Calculated properties

1. NdNi₂Ge₂ (I4/mmm, no. 139): DFT (r2SCAN) density 8.11 g/cm³, energy above competing phases -46 meV/atom, states at Fermi level 0.67 per eV per atom
2. MgNb₂Ru₃ (P4/mmm, no. 123): DFT (r2SCAN) density 9.08 g/cm³, energy above competing phases -17 meV/atom, cohesive energy 5.94 eV/atom, states at Fermi level 0.26 per eV per atom
3. Bi₂SnTe₄ (R-3m, no. 166): r2SCAN+rVV10 density 7.30 g/cm³, energy above competing phases -4 meV/atom, cohesive energy 2.91 eV/atom; vs measured: density = 7.49 g/cm³ (trigonal, calculated from lattice parameters)
4. Mg₂RhGe₂ (C2/m, no. 12): DFT (r2SCAN) density 5.55 g/cm³, energy above competing phases 36 meV/atom, cohesive energy 3.76 eV/atom, states at Fermi level 0.26 per eV per atom
5. Ti₃Si₂ (P4/mbm, no. 127): DFT (r2SCAN) density 4.38 g/cm³, energy above competing phases 13 meV/atom, cohesive energy 5.47 eV/atom, states at Fermi level 0.75 per eV per atom
6. HfMo2 (P63/mmc): DFT (r2SCAN) density 11.46 g/cm³, energy above competing phases 8 meV/atom, cohesive energy 6.05 eV/atom, states at Fermi level 0.55 per eV per atom; vs measured: HfMo2 (phase not stated): density = 11.5 g/cm³ (approximate)
7. Ni₃B (Pnma, no. 62): DFT (LDA) density 8.79 g/cm³, energy above competing phases -24 meV/atom, states at Fermi level 0.65 per eV per atom; vs measured: density = 8.17 g/cm³ (298 K)
8. Al32O (P-43m), no spin: DFT (r2SCAN) density 2.83 g/cm³, cohesive energy 3.69 eV/atom, states at Fermi level 0.35 per eV per atom